CaCuAs (P63/mmc), Se on As's site, in the growth that favours it most / r²SCAN with HSE06 band edges / defect formation energy with E_F halfway between the VBM and CBM: 1.92 eV
CdZn3Se4 (P-4m2), selenium self-interstitial, optimal growth conditions for forming the defect / r²SCAN+rVV10 with HSE06 band edges / defect formation energy with E_F halfway between the VBM and CBM: 1.75 eV
Zn4BeS5 (I-4m2), sulfur self-interstitial, optimal growth conditions for forming the defect / r²SCAN with HSE06 band edges / defect formation energy with E_F halfway between the VBM and CBM: 2.64 eV
chalcopyrite BeSiN2, vanadium on the beryllium site, optimal growth conditions for forming the defect / r²SCAN with HSE06 band edges / defect formation energy with E_F halfway between the VBM and CBM: 1.84 eV